rVV10 gives C26H17F2NO4 (space group P-1) (at 2 GPa) a lowest optical-branch frequency at the BZ center (negative for an imaginary mode) of 40.10 cm-1.